Calculated properties

When a near-interface O vacancy with incorporated H in the GeO2/Ge(001) stack (distance from interface 1 into the amorphous GeO2: 0.4 Å) is calculated with TASK (remark: one site in one model; shallow levels aren't counted; the passivant doesn't stay bonded at the defect), the stable charge with the Fermi level at the VBM of Ge is 1 e and the stable charge with the Fermi level at the CBM of Ge is -1 e.